DFT results

VO$_{2}$H$_{2}$ in P$\bar{3}$m1, #164 was studied in HSE06+D3, where its heat of formation equals -1.61 eV/atom.

RbInSe2 in I4/mcm was studied in r²SCAN, where its heat of formation equals -1.11 eV/atom.

Within r²SCAN, BiY$_{2}$ in I4/mmm, #139 is found to have a heat of formation of -0.74 eV/atom.

Fe$_{2}$PbCaO$_{6}$ in R32, #155 was studied in r²SCAN+rVV10, where its heat of formation equals -1.85 eV/atom.

LiBaAs in P63/mmc was studied in r²SCAN+rVV10, where its heat of formation equals -1.19 eV/atom.

Ta$_{2}$Hf$_{2}$Sr$_{2}$O$_{11}$ in P$\bar{1}$, #2 was studied in HSE06, where its heat of formation equals -3.30 eV/atom.

Within PBE, sodium ozonide in Imm2, #44 is found to have a heat of formation of -0.59 eV/atom.

Within r²SCAN+rVV10, InCd$_{2}$AgSe$_{4}$ in I$\bar{4}$, #82 is found to have a heat of formation of -0.61 eV/atom.